Cd₂(OH)₂ClF in Pmc2₁, no. 26
functional: r2SCAN+rVV10
m*_DOS,e: 0.37 m₀
hole density-of-states effective mass: 6.80 m₀
smallest splitting between the lowest and next conduction bands near the conduction band minimum: 1.60 eV
electron effective mass in the lightest direction: 0.35 m₀
electron effective mass in the heaviest direction: 0.43 m₀
abs(Ec↑ − Ec↓): 0.00 eV